r2SCAN with HSE06 band edges predicts that LuSi on AlGaN2(0001) (remark: this method failed its lab check) has an n-type Schottky barrier of 1.13 eV and a p-type Schottky barrier of 3.06 eV.